{"formula": "diamond cubic Si", "sg": "Fd-3m", "case": "interstitial Ti, charge 0, spin 1, about C3v symmetry, nucleus: Si with 4 Si at 2.36 Å, 5.96 Å from the atom with the most spin, mean of 3 alike", "xc": "PBEsol on HSE06 geometries", "remark": "the ground state is unsure; the isotropic part lacks core polarization", "isotropic HFCC of ²⁹Si [MHz]": 2.11, "²⁹Si anisotropic hyperfine parameter b (with A∥ = a + 2b) [MHz]": -0.14}
{"formula": "3C-carborundum", "case": "carbon-site boron complexed with a carbon-site vacancy (B_C–V_C), 3C polytype, charge 0, spin 1/2, about Cs symmetry, nucleus: Si with 2 C at 1.86 to 1.87 Å and 1 B at 1.92 Å, 3.0 Å from the atom with the most spin", "xc": "r²SCAN on HSE06 geometries", "remark": "the isotropic part lacks core polarization", "isotropic HFCC of ²⁹Si [MHz]": -116, "²⁹Si anisotropic hyperfine parameter b (with A∥ = a + 2b) [MHz]": -13.4}